Computed values

domeykite (tricopper arsenide), (100) face by RPBE -> RPBE molecular adsorption energy of O<sub>2</sub> -0.78 eV
AgPd<sub>2</sub>Ni<sub>3</sub>(001) slab [P-1, No. 2] by RPBE -> RPBE molecular adsorption energy of O<sub>2</sub> -0.44 eV
Pt<sub>3</sub>Th(0001) slab [P6<sub>3</sub>/mmc, No. 194] by RPBE -> RPBE molecular adsorption energy of O<sub>2</sub> -1.34 eV
Hg<sub>8</sub>PtCo(110) slab [Pm-3m, No. 221] by RPBE -> RPBE molecular adsorption energy of O<sub>2</sub> -1.30 eV
CuPt<sub>2</sub>Co(0001) slab [R-3m, No. 166] by RPBE -> RPBE molecular adsorption energy of O<sub>2</sub> -0.57 eV